r²SCAN run on MoRh6Ir2 [No. 12] finished: imaginary part of the interband dielectric function at 0.5 eV = 267, imaginary part of the interband dielectric function at 0.75 eV = 142, imaginary part of the interband dielectric function at 1 eV = 91, imaginary part of the interband dielectric function at 1.25 eV = 70, imaginary part of the interband dielectric function at 1.5 eV = 59, imaginary part of the interband dielectric function at 2 eV = 40
r²SCAN run on Cu7Se2S2 [No. 65] finished: imaginary part of the interband dielectric function at 0.5 eV = 8.8, imaginary part of the interband dielectric function at 0.75 eV = 4.2, imaginary part of the interband dielectric function at 1 eV = 2.2, imaginary part of the interband dielectric function at 1.25 eV = 1.7, imaginary part of the interband dielectric function at 1.5 eV = 1.9, imaginary part of the interband dielectric function at 2 eV = 3.1